PET-OMat-S (machine-learned potential) predicts that Al5GaInP7 (R3m) has a volume of 22 Å³ per atom.

GGA-PBEsol predicts that Co2CaGe2 (I4/mmm) has a volume of 16 Å³ per atom.